DFT results

## LaYTa₂O₈ (P2), +3.6% shear deformation between [010] and [001]
mBEEF results
computed direct band gap: 4.628 eV